Calculated properties

Crystal & Space group & Case & Functional & Remark & Result \\
\hline
dissociation of TaNI$_2$* into TaNI* and I* on N-terminated ε-TaN(10$\bar{1}$1) & - & - & RPBE//rev-vdW-DF2 & this method puts whole depositions too far uphill & surface reaction energy ΔE, each adsorbate in its own cell -0.15 eV \\
Al(CH$_3$)I$_2$* on Al-terminated θ-CuAl$_2$(001) & - & - & optB88-vdW//rev-vdW-DF2 & the same calculation in rev-vdW-DF2 missed its lab check on binding energies & free energy of adsorption with harmonic vibrational contributions at 200 °C and 10 Pa -0.67 eV; free energy of adsorption with harmonic vibrational contributions at 300 °C and 10 Pa -0.40 eV; free energy of adsorption with harmonic vibrational contributions at 400 °C and 10 Pa -0.13 eV \\
amorphous Si3N4 with 4.3 NH2 and 4.3 NH per nm² & - & C atom (bonded to 3 H and N; one of 6 alike) of intact adsorbed ZrCp(NMe2)3, coverage 0.86 per nm² & HSE06 ΔSCF on r²SCAN+rVV10 geometries & not checked against measurements; one small patch, and a learned potential made the glass; the surface is metastable, as it has a lower form; partly dissociated, with a bond stretched by over 18%; a bond of the surface opens & C 1s BE shift vs. C bonded to 3 H and N in ZrCp(NMe2)3(g) -0.72 eV \\
a-InGaZnO$_4$ (cooling rate 270 K/ps) & - & Zn atom (bonded to 3 O at 1.88 to 1.94 Å), defect-free, quenched sample 6 & r²SCAN with semicore states & such values missed their lab check; a learned potential made the glass & zinc-67 quadrupolar coupling C_Q 50.9 MHz \\
SiO$_2$ & P3$_1$21 & α-quartz structure, in shear on (01-11) along [-12-1-3], other stresses relaxed & r2SCAN & the indices depend on the axes' setting, which may be turned 180° about c from the usual one & true shear stress τ at γ = 1.4% 0.48 GPa; true shear stress τ at γ = 3.5% 1.18 GPa; true shear stress τ at γ = 7% 2.28 GPa; true shear stress τ at γ = 10.5% 3.30 GPa; true shear stress τ at γ = 14% 4.33 GPa; true shear stress τ at γ = 17.5% 5.48 GPa \\
perovskite cell of 8 BaTiO$_3$ units with 4 of its titanium atoms replaced by tin & - & one quasi-random cell, stress-free, space group Cc, pseudocubic axes a ≤ b ≤ c & r²SCAN+rVV10 & not checked against measurements; includes local shifts around the defects & mean Ti polar displacement along the a axis 0.062 Å; average Ti polar off-centering along b 0.073 Å; c component of the average Ti polar displacement 0.073 Å; ionic dipole moment per unit volume from formal charges 8.8 μC/cm2 \\
amorphous In-Ga-Zn oxide (In:Ga:Zn = 1:2:1) & - & O atom (neighbours Ga at 1.80 Å (which has 4 O), Ga at 1.87 Å (4 O), Ga at 1.91 Å (5 O)), defect-free, quenched sample 1, 1 eV broadening, energy scale calibrated to ZnO's measured peak & LAK with a full core hole on r²SCAN geometries & not checked against measurements; a learned potential made the glass & O K-edge absorption intensity at the top of peak 1 of 2 (as a cross section) 1.36 Mb; absolute height of the 2nd of 2 peaks in the oxygen K-edge absorption spectrum 0.61 Mb \\
(22$\bar{4}$1)/(22$\bar{4}$1) symmetric tilt interface with common [1$\bar{1}$00] axis between two grains of hcp Re & - & - & r2SCAN & not checked against measurements; a lower structure may exist & work of decohesion to relaxed, pristine free surfaces 5.37 J m-2 \\